Simulation summary

Compound & Case & Theory & Result \\
\hline
gaseous AlCl(SH) & name: chloro(sulfanyl)aluminium & ωB97X-D3(BJ) & distance between Al and Cl 2.104 Å; distance between Al and S 2.184 Å; angle Cl-Al-S 115 deg \\
the reactant complex of the gas-phase ligand exchange RuCl2(CO)3 + AlH3 → RuHCl(CO)3 + AlH2Cl & singlet & ωB97X-D3(BJ) & r_Al–Cl (bond formed during the reaction) 2.39 Å; Mayer bond order of the new Al–Cl bond made by the reaction 0.48 \\
the gas-phase ligand exchange AlCl3 + Al(CH3)3 → Al(CH3)Cl2 + Al(CH3)2Cl & - & ωB97X-D3(BJ) & R_Al–Cl (reacting bond in reactant 1) 2.07 Å; Mayer bond order (MBO) of the reactive Al–Cl bond in the first reactant 1.27; Hirshfeld atomic charge on aluminum in reactant 1 0.54 e; d(Al–C) of the reacting bond in the second reactant 1.96 Å; Mayer bond index for the Al-C bond that reacts in the second reactant 1.05; charge on the aluminum centre in the second reactant by Hirshfeld partitioning 0.59 e \\
gas-phase formation of CrO$_{2}$(CH$_{3}$)Cl and Al(CH$_{3}$)$_{2}$Cl from CrO$_{2}$Cl$_{2}$ and Al(CH$_{3}$)$_{3}$ via ligand exchange & - & ωB97X-D3(BJ) & length of the newly formed Al–Cl bond in the second product 2.11 Å; Mayer bond order between the newly bonded Al and Cl atoms in the second product 1.14; Hirshfeld (stockholder) charge on the second product's Al atom 0.58 e \\
the reactant complex of the gas-phase ligand exchange MoO2Cl2 + Al(CH3)3 → MoO2(CH3)Cl + Al(CH3)2Cl & singlet & ωB97X-D3(BJ) & r_Al–Cl (bond formed during the reaction) 3.86 Å; Mayer bond order of the new Al–Cl bond made by the reaction 0.00 \\
the transition state of the gas-phase ligand exchange MoO2Cl2 + Al(CH3)3 → MoO2(CH3)Cl + Al(CH3)2Cl & singlet path & ωB97X-D3(BJ) & length of the forming Al–Cl bond 4.31 Å; Mayer bond order of the forming Al-Cl bond 0.00 \\
the gas-phase protolysis AlCl3 + N2H4 → Al(NH2NH)Cl2 + HCl & - & ωB97X-D3(BJ) & R_Al–Cl (reacting bond in reactant 1) 2.07 Å; Mayer bond order (MBO) of the reactive Al–Cl bond in the first reactant 1.27; Hirshfeld atomic charge on aluminum in reactant 1 0.54 e; d(H–N) of the reacting bond in the second reactant 1.02 Å; Mayer bond index for the H-N bond that reacts in the second reactant 0.99 \\
WO(C$_{2}$H$_{5}$)Cl$_{3}$···Al(C$_{2}$H$_{5}$)$_{2}$Cl product complex formed by gas-phase ligand exchange between WOCl$_{4}$ and Al(C$_{2}$H$_{5}$)$_{3}$ & S = 0 & ωB97X-D3(BJ) & r_Al–Cl (bond formed during the reaction) 2.26 Å; Mayer bond order of the new Al–Cl bond made by the reaction 0.70 \\
the product complex of the gas-phase ligand exchange GeCl4 + AlH(CH3)2 → GeHCl3 + Al(CH3)2Cl & singlet & ωB97X-D3(BJ) & r_Al–Cl (bond formed during the reaction) 2.15 Å; Mayer bond order of the new Al–Cl bond made by the reaction 0.98 \\
gaseous AlCl2(OSiH3)⁻ & doublet, anion of: dichloro(siloxo)aluminium & ωB97X-D3(BJ) & center-to-ligand Al-Cl separation 2.198 Å; distance between Al and O 1.749 Å; angle Cl-Al-Cl 108 deg; θ$_{min}$(Cl–Al–O) 106 deg; maximum Cl–Al–O valence angle 108 deg \\
gaseous AlCl2(OH2)⁺ & singlet, cation of: aquadichloroaluminium & ωB97X-D3(BJ) & center-to-ligand Al-Cl separation 2.022 Å; distance between Al and O 1.851 Å; angle Cl-Al-Cl 144 deg; angle Cl-Al-O 108 deg \\
gaseous AlCl(OH)2⁻ & doublet, anion of: chlorodihydroxoaluminium & ωB97X-D3(BJ) & distance between Al and Cl 2.246 Å; center-to-ligand Al-O separation 1.769 Å; θ$_{min}$(Cl–Al–O) 105 deg; maximum Cl–Al–O valence angle 112 deg; angle O-Al-O 108 deg \\
the gas-phase protolysis AlF3 + HCl → AlClF2 + HF & - & ωB97X-D3(BJ) & r_Al–Cl (new bond in product 1) 2.06 Å; first-product Mayer bond order for the newly created Al–Cl bond 1.27; q$_{Hirshfeld}$(Al) in product 1 0.75 e; length of the newly formed H–F bond in the second product 0.93 Å; Mayer bond order between the newly bonded H and F atoms in the second product 0.97 \\
TiHCl$_{3}$···AlH$_{2}$Cl product complex formed by gas-phase ligand exchange between TiCl$_{4}$ and AlH$_{3}$ & S = 0 & ωB97X-D3(BJ) & r_Al–Cl (bond formed during the reaction) 2.09 Å; Mayer bond order of the new Al–Cl bond made by the reaction 1.19 \\
the gas-phase ligand exchange AlF3 + SiCl4 → AlClF2 + SiCl3F & - & ωB97X-D3(BJ) & r_Al–Cl (new bond in product 1) 2.06 Å; first-product Mayer bond order for the newly created Al–Cl bond 1.27; q$_{Hirshfeld}$(Al) in product 1 0.75 e; length of the newly formed Si–F bond in the second product 1.58 Å; Mayer bond order between the newly bonded Si and F atoms in the second product 1.18; Hirshfeld (stockholder) charge on the second product's Si atom 0.42 e \\
the product complex of the gas-phase ligand exchange IrCl3 + AlH3 → IrHCl2 + AlH2Cl & triplet & ωB97X-D3(BJ) & r_Al–Cl (bond formed during the reaction) 2.09 Å; Mayer bond order of the new Al–Cl bond made by the reaction 1.19 \\
transition state of the gas-phase ligand exchange GeCl4 + Al(N(CH3)2)3 → GeCl3N(CH3)2 + Al(N(CH3)2)2Cl & reaction path with 2S+1 = 1 & ωB97X-D3(BJ) & length of the forming Al–Cl bond 2.68 Å; Mayer bond order of the forming Al-Cl bond 0.26 \\
gaseous AlCl3(NCMe)⁻ & doublet, anion of: (acetonitrile)trichloroaluminium & ωB97X-D3(BJ) & center-to-ligand Al-Cl separation 2.157 Å; distance between Al and N 1.835 Å; smallest angle subtended at aluminum by two bonded chlorine atoms 109 deg; widest angle at aluminum between two Al–Cl bonds 110 deg; θ$_{min}$(Cl–Al–N) 108 deg; maximum Cl–Al–N valence angle 113 deg \\
BCl$_{2}$CH$_{2}$CH$_{3}$···Al(C$_{2}$H$_{5}$)$_{2}$Cl product complex formed by gas-phase ligand exchange between BCl$_{3}$ and Al(C$_{2}$H$_{5}$)$_{3}$ & S = 0 & ωB97X-D3(BJ) & r_Al–Cl (bond formed during the reaction) 2.30 Å; Mayer bond order of the new Al–Cl bond made by the reaction 0.62 \\
the product complex of the gas-phase ligand exchange AlCl3 + AlH(CH3)2 → AlHCl2 + Al(CH3)2Cl & singlet & ωB97X-D3(BJ) & d(Al–Cl) for the bond broken by the reaction 2.25 Å; Mayer bond order for the aluminum–chlorine bond that undergoes cleavage in the reaction 0.72; d(Al–H) for the bond broken by the reaction 4.37 Å; Mayer bond order for the aluminum–hydrogen bond that undergoes cleavage in the reaction 0.00; r_Al–H (bond formed during the reaction) 1.56 Å; Mayer bond order of the new Al–H bond made by the reaction 0.96 \\
ligand-exchange intermediate for HfCl$_{4}$(g) + Al(C$_{2}$H$_{5}$)$_{3}$(g) → Hf(C$_{2}$H$_{5}$)Cl$_{3}$(g) + Al(C$_{2}$H$_{5}$)$_{2}$Cl(g) & 2S+1 = 1, both reactant-side and product-side bonds present & ωB97X-D3(BJ) & r_Al–Cl (bond formed during the reaction) 2.25 Å; Mayer bond order of the new Al–Cl bond made by the reaction 0.72 \\
product complex of the gas-phase ligand exchange HfCl4 + Al(N(CH3)2)3 → Hf(N(CH3)2)Cl3 + Al(N(CH3)2)2Cl & S = 0 & ωB97X-D3(BJ) & r_Al–Cl (bond formed during the reaction) 2.13 Å; Mayer bond order of the new Al–Cl bond made by the reaction 1.16 \\
gaseous AlCl(NH2)⁺ & singlet, cation of: amidochloroaluminium & ωB97X-D3(BJ) & distance between Al and Cl 1.999 Å; distance between Al and N 1.708 Å; angle Cl-Al-N 180 deg \\
TS of the protolysis Al(CH$_{3}$)$_{2}$Cl(g) + HCOOH(g) → Al(HCOO)(CH$_{3}$)$_{2}$(g) + HCl(g) & reaction path with 2S+1 = 1 & ωB97X-D3(BJ) & r_Al–Cl (breaking bond) 2.84 Å; Mayer bond order (MBO) of the Al–Cl bond being broken 0.25; r_H–O (breaking bond) 1.81 Å; Mayer bond order (MBO) of the H–O bond being broken 0.03; length of the forming Al–O bond 1.84 Å; Mayer bond order of the forming Al-O bond 0.91 \\
the product complex of the gas-phase ligand exchange MoOCl4 + Al(CH3)3 → MoO(CH3)Cl3 + Al(CH3)2Cl & singlet & ωB97X-D3(BJ) & r_Al–Cl (bond formed during the reaction) 2.25 Å; Mayer bond order of the new Al–Cl bond made by the reaction 0.68 \\
pre-reaction complex of the gas-phase ligand exchange MoOCl$_{3}$ + AlH$_{3}$ → MoH(O)Cl$_{2}$ + AlH$_{2}$Cl & S = 1/2 & ωB97X-D3(BJ) & r_Al–Cl (bond formed during the reaction) 3.91 Å; Mayer bond order of the new Al–Cl bond made by the reaction 0.00 \\
gaseous AlCl(NHMe)⁻ & singlet, anion of: chloro(methylamido)aluminium & ωB97X-D3(BJ) & distance between Al and Cl 2.316 Å; distance between Al and N 1.842 Å; angle Cl-Al-N 94 deg \\
gaseous AlCl2(OCH2CF3) & - & PBE0-D3(BJ) & Al-Cl internuclear separation (center-ligand) 2.085 Å; Al-O internuclear separation (center-ligand) 1.719 Å; IAO atomic charge at the Al centre 1.18 e; Bader charge of the central Al atom 2.48 e \\
AlH(CH$_{3}$)$_{2}$···AlH$_{2}$Cl product complex formed by gas-phase ligand exchange between Al(CH$_{3}$)$_{2}$Cl and AlH$_{3}$ & S = 0 & ωB97X-D3(BJ) & r_Al–Cl (bond formed during the reaction) 2.10 Å; Mayer bond order of the new Al–Cl bond made by the reaction 1.14 \\
the reactant complex of the gas-phase protolysis AlCl3 + CH3CH(CH3)OH → Al(CH3CH(CH3)O)Cl2 + HCl & singlet & ωB97X-D3(BJ) & d(Al–Cl) for the bond broken by the reaction 2.11 Å; Mayer bond order for the aluminum–chlorine bond that undergoes cleavage in the reaction 1.15; d(H–O) for the bond broken by the reaction 0.97 Å; Mayer bond order for the hydrogen–oxygen bond that undergoes cleavage in the reaction 0.93; r_Al–O (bond formed during the reaction) 1.89 Å; Mayer bond order of the new Al–O bond made by the reaction 0.59 \\
gaseous AlCl2(OMe) & - & PBE0-D3(BJ) & Al-Cl internuclear separation (center-ligand) 2.079 Å; Al-O internuclear separation (center-ligand) 1.665 Å; IAO atomic charge at the Al centre 1.20 e; Bader charge of the central Al atom 2.45 e \\
MoOCl$_{3}$I···AlClI$_{2}$ product complex formed by gas-phase ligand exchange between MoOCl$_{4}$ and AlI$_{3}$ & S = 0 & ωB97X-D3(BJ) & r_Al–Cl (bond formed during the reaction) 2.19 Å; Mayer bond order of the new Al–Cl bond made by the reaction 0.81 \\